Calculated properties

r2SCAN+rVV10 gives a rearranged form of bare monoclinic HfO2(001), after adsorbing 17.1 HF per nm² (1.05 nm² cell) (remark: a rebuilt layer, which a real surface needn't reach) a Q$_{Bader}$ (mean) of added H bound to 1 O of 0.64 e and an average H-O distance for added H with 1 bonded O neighbors of 0.977 Å.

r2SCAN+rVV10 gives initially clean Si(100)-p(2×2) with buckled dimers after adsorption of 1.7 HF molecules per nm² (1.18 nm² slab cell) a Q$_{Bader}$ (mean) of added H bound to 1 Si of -0.65 e and an average H-Si distance for added H with 1 bonded Si neighbors of 1.491 Å.

r2SCAN+rVV10 predicts that initially clean Ge(100)-p(2×2) with buckled dimers after adsorption of 4.7 HBr molecules per nm² (1.28 nm² slab cell) (remark: a rebuilt layer, which a real surface needn't reach) has a Q$_{Bader}$ (mean) of added H bound to 1 Ge of -0.28 e and an average H-Ge distance for added H with 1 bonded Ge neighbors of 1.530 Å.

r2SCAN+rVV10 gives Cl/Ag(111) with 1.2 Cl atoms nm⁻² adsorbed on the originally clean surface (0.86 nm² slab cell) a mean q$_{Bader}$ of added Cl (fcc hollow, bonded to 3 Ag) of -0.56 e and a mean Cl–Ag bond distance for Cl adsorbed in an fcc hollow and coordinated to 3 Ag of 2.627 Å.

r2SCAN+rVV10 gives initially bare AlN(10-10), after adsorbing 1.1 HCl per nm² (0.93 nm² cell) a Q$_{Bader}$ (mean) of added Cl bound to 1 Al of -0.85 e and an average Cl-Al distance for added Cl with 1 bonded Al neighbors of 2.142 Å.

r2SCAN+rVV10 predicts that a rearranged form of amorphous Si3N4 with NH2 and NH, after adsorbing 3.4 HCl per nm² (1.16 nm² cell) (remark: a rebuilt layer, which a real surface needn't reach; one patch of a glass that a learned potential made) has a Q$_{Bader}$ (mean) of added H bound to 1 N of 0.43 e and an average H-N distance for added H with 1 bonded N neighbors of 1.023 Å.

r2SCAN+rVV10 gives SiO$_{2}$(0001) (α-quartz, initially bare, Si-O-Si terminated) after O → 2 F substitution at 0.7 sites/nm² (1.44 nm² slab cell) a Q$_{Bader}$ (mean) of added F bound to 1 Si of -0.87 e and an average F-Si distance for added F with 1 bonded Si neighbors of 1.569 Å.

r2SCAN+rVV10 gives an initially bare amorphous InGaZnO$_{4}$ slab with 6.0 O/nm² removed and 2 Br added in place of each (1.16 nm² slab cell) (remark: a rebuilt layer, which a real surface needn't reach; one patch of a glass that a learned potential made) a Q$_{Bader}$ (mean) of added Br bound to 1 Ga of -0.50 e and an average Br-Ga distance for added Br with 1 bonded Ga neighbors of 2.265 Å.